Computed values

r2SCAN gives the (11-20) surface of CaLaPd4Ge2 (space group P-6m2) (8.7 Å film) a surface energy of 1.14 J/m2.
r2SCAN predicts that a (100)-oriented BaCu8P4 surface (space group P-1) (5.0 Å thick) has a surface energy of 1.13 J/m2.
optB88-vdW predicts that the (001) surface of TaPd3 (space group Pmmn) (9.7 Å film) (remark: doubtful: it includes the strain energy of another functional's geometry) has a surface energy of 1.91 J/m2.
HSE06 predicts that the (001) surface of alpha-cristobalite SiO2 (space group P41212) (7.0 Å film) has a surface energy of 2.13 J/m2. As measured, SiO2 (amorphous) has a mean surface energy of 0.27 J/m² (surface enthalpy).
LDA predicts that a (100)-oriented Ga3NAsSb surface (space group Imm2) (11.2 Å thick) (remark: doubtful: it includes the strain energy of another functional's geometry) has a surface energy of 0.43 J/m2.
SevenNet-l3i5 (machine-learned potential) gives a (001)-oriented bct tin surface (space group I4/mmm) (16.9 Å thick) a surface energy of 0.21 J/m2. Experimentally, Sn (I41/amd) has a mean surface energy of 0.68 J/m² (polycrystal).
OFR2 predicts that the (0001) surface of CoPt2Al4 (space group R-3m) (20.3 Å film) (remark: doubtful: it includes the strain energy of another functional's geometry) has a surface energy of 1.50 J/m2.
PET-OMat-S (machine-learned potential) gives a (110)-oriented PuIn surface (space group P4/mmm) (8.8 Å thick) a surface energy of 0.87 J/m2.
r2SCAN predicts that the (001) surface of Zr2Nb2C3 (space group C2/m) (5.3 Å film) has a surface energy of 2.36 J/m2.
HSEsol predicts that the (010) surface of CsLiCdO2 (space group P-1) (16.9 Å film) (remark: doubtful: it includes the strain energy of another functional's geometry) has a surface energy of 0.56 J/m2.
vdW-DF-C09 predicts that the (10-11) surface of ilmenite-type ZnSnO3 (space group R-3) (4.4 Å film) (remark: doubtful: it includes the strain energy of another functional's geometry) has a surface energy of 1.97 J/m2.
HSE06 predicts that a (11-20)-oriented ZrTiAs2 surface (space group P-3m1) (5.5 Å thick) (remark: doubtful: it includes the strain energy of another functional's geometry) has a surface energy of 1.51 J/m2.